Calculated properties

Within vdW-DF-cx, neutral Sb on the Al site (site 2 of 2) in ordered Ga₀.₂₅Al₀.₇₅Sb (#25) (periodic cell with 32 atoms) is found to have a calculated gap between filled and empty levels of 0.120 eV.